Calculated properties

hydroxylated (-111) surface of monoclinic HfO2 with 2.3 terminal and 2.3 bridging OH groups per nm², surface O atom (bonded to 2 Hf, and to Al of the adsorbate; 0.7 Å below the adsorbate-free surface's top heavy atom) beside the adsorbed product of the step O-H* + AlMe3 → O-AlMe2* + CH4, adsorbed at a surface density of 0.76 × 10¹⁴ per cm² by r2SCAN ΔSCF on r2SCAN+rVV10 geometries (remark: its lab check passed, but had no case like this; the product may have lower forms) -> binding energy Eb of the oxygen 1s level with respect to the vacuum level of the surface without adsorbates (calibrated to one measured line) 535.17 eV, XPS chemical shift of O 1s from the substrate component -0.03 eV, O 1s initial-state shift vs. the substrate line -0.50 eV, final-state (screening) contribution to the O 1s binding energy shift from the substrate line 0.47 eV